Simulation summary

r²SCAN on HSE06 geometries gives the Fe-Be pair (Fe_{Ga}–Beᵢ) in gallium nitride (GaN) (charge +2, spin 5/2, about Cs symmetry, nucleus: Ga with 4 N at 1.93 to 1.95 Å, 3.2 Å from the atom with the most spin) a nuclear quadrupole coupling constant (NQCC) of gallium-69 of -5.56 MHz and a N↑ − N↓ in the atom's Voronoi cell of 0.013 electrons.